Computed values

- AgCuF6 (R-3), Zn at the Cu position, 1 in 4: hybrid DFT (HSE06) substitution energy -0.6 eV
- ScNbSi (P4/nmm): DFT-PBEsol density of states within about 0.2 eV of the Fermi level 0.959 states/eV per atom
- TiSiO4 (P63mc): r2SCAN+rVV10 energy of formation -3.1 eV per atom
- LaAu2GaSn (P4/nmm), (100) facet, 4.5 Å film: DFT-PBEsol density of states within about 0.2 eV of the Fermi level 0.741 states/eV per atom
- Pb8S7Se (Cmmm), P substituting for S (site 2 of 3), 1 in 14: hybrid DFT (HSE06) substitution energy 2.1 eV
- Zr2Ge (P4/nmm): hybrid DFT (HSE06) (remark: doubtful: it includes the strain energy of another functional's geometry) energy of formation -0.7 eV per atom
- CsZnInP2 (C2/m), (010) facet, 4.2 Å film: DFT-PBEsol computed band gap 1.4 eV
- 4H-cadmium bromide, sheet, 4 layers: vdW-DF-cx computed band gap 2.9 eV [experiment: bulk CdBr2 (R-3m): band gap 4.5 eV]